Calculated properties

rhombohedral BaO3Ti (space group R3m), Bi substitutional on Ba (Bi_{Ba}) | hybrid DFT (HSE06) | r_min(Bi–O), charge state q = +1 2.24 Å | off-center displacement of Bi (charge state +1) 0.60 Å | r_min(Bi–O), charge state q = 0 2.24 Å | off-center displacement of Bi (charge state 0) 0.61 Å